{"formula": "Sc3Se2S", "sg": "No. 71", "case": "(001) surface plane, 11.4 Å film", "xc": "DFT (r2SCAN)", "work function [eV]": 3.09}
{"formula": "TiRh8", "case": "(110) surface slab, about 11 Å thick ({100} on the underlying cubic axes), with Pt for the outermost Rh", "xc": "DFT (r2SCAN)", "work function [eV]": 5.24}
{"formula": "VNbCSn", "sg": "No. 187", "case": "(11-20) surface plane, 4.7 Å film", "xc": "hybrid DFT (HSE06)", "work function [eV]": 3.88}
{"formula": "CaMg5Ag2", "sg": "Immm", "case": "(010) surface, 13.0 Å film", "xc": "DFT-PBEsol", "work function [eV]": 3.36}
{"formula": "Sr3Zn3Ga", "sg": "No. 2", "case": "(010) surface plane, 11.1 Å film", "xc": "rev-vdW-DF2", "work function [eV]": 2.47}
{"formula": "Ni4Au3", "sg": "I4/mmm", "case": "(100) surface, 5.5 Å film", "xc": "vdW-DF2", "work function [eV]": 4.79}
{"formula": "Ni2Zn2Ge", "case": "(10-10) surface slab, about 14 Å thick (on the ordered crystal's own axes), with Co for the outermost Ni", "xc": "DFT (r2SCAN)", "remark": "doubtful", "work function [eV]": 4.27}
{"formula": "Ti5Se4", "sg": "No. 87", "case": "(101) surface plane, 12.9 Å film", "xc": "DFT-PBEsol", "work function [eV]": 3.49}
{"formula": "CaCuAs", "sg": "No. 189", "case": "(10-10) surface plane, 5.8 Å film", "xc": "r²SCAN+D4", "remark": "doubtful", "work function [eV]": 2.67}
{"formula": "φ-AgIn2", "case": "(100) surface plane, 6.8 Å film", "xc": "BEEF-vdW", "work function [eV]": 4.21}
{"formula": "La5Ag4", "sg": "C2/m", "case": "(010) surface, 4.0 Å film", "xc": "HSE03", "work function [eV]": 2.67}
{"formula": "ordered Mg0.2Zn0.8Sc", "sg": "No. 123", "case": "(101) surface plane, 9.7 Å film", "xc": "hybrid DFT (HSE06)", "work function [eV]": 3.61}
{"formula": "ScPd7Ge2", "sg": "No. 139", "case": "(100) surface plane, 4.0 Å film", "xc": "hybrid DFT (HSE06)", "work function [eV]": 4.35}
{"formula": "Ag2Cu", "sg": "P4/nmm", "case": "(001) surface, 11.1 Å film", "xc": "DFT-PBEsol", "work function [eV]": 4.41}
{"formula": "Pt5B2", "sg": "No. 15", "case": "(110) surface plane, 9.0 Å film", "xc": "DFT (r2SCAN)", "work function [eV]": 5.14}
{"formula": "La3NiIn3Ge2", "sg": "No. 189", "case": "(10-10) surface plane, 12.9 Å film", "xc": "optPBE-vdW", "work function [eV]": 3.07}
{"formula": "VFe2Pt2", "case": "(001) surface slab, about 8 Å thick ({110} on the underlying tetragonal axes), with Ir for the outermost Pt", "xc": "DFT (r2SCAN)", "remark": "doubtful", "work function [eV]": 4.58}
{"formula": "MnRuCoGa", "sg": "F-43m", "case": "(110) surface, 4.1 Å film", "xc": "hybrid DFT (HSE06)", "work function [eV]": 4.07}
{"formula": "IrNi", "sg": "I41/amd", "case": "(001) surface, 7.5 Å film", "xc": "MS-B86bl", "work function [eV]": 5.32}
{"formula": "AgAl8", "sg": "No. 139", "case": "(100) surface plane, 12.8 Å film", "xc": "DFT-PBEsol", "work function [eV]": 4.19}
{"formula": "ordered CuS0.5Te0.5", "sg": "No. 122", "case": "(110) surface plane, 7.7 Å film", "xc": "WC", "work function [eV]": 5.30}
{"formula": "Ti2In2N", "sg": "No. 166", "case": "(11-20) surface plane, 10.9 Å film", "xc": "DFT (r2SCAN)", "work function [eV]": 3.76}
{"formula": "Cu5Al4", "sg": "No. 139", "case": "(110) surface plane, 5.6 Å film", "xc": "r²SCAN+rVV10", "remark": "doubtful: the k-mesh, or the interpolation on it, may be too coarse", "work function [eV]": 4.43}
{"formula": "CoCu7", "sg": "No. 11", "case": "(010) surface plane, 6.2 Å film", "xc": "HSEsol", "remark": "doubtful", "work function [eV]": 4.41}